When a regular Si-O bond near the interface of SiO2 on the polar faces of GaN (1.4 Å into the amorphous SiO2 from interface 2, the N face, (000-1), of GaN against SiO2, total charge 0, reaction: Si-O + H2 → Si-H + H-O) is calculated with r²SCAN (remark: one path at one site in one model; the bonds that change differ from those named; may include a change elsewhere in the stack; not checked against measurements), the energy of the initial state with respect to the neutral site plus free H2 is -0.01 eV, the transition-state energy, ETS, with the bare neutral site and H2 in the gas phase as the energy zero is 3.00 eV and the FS energy referenced to the separated reactants, neutral site and gas-phase H2 is 1.72 eV.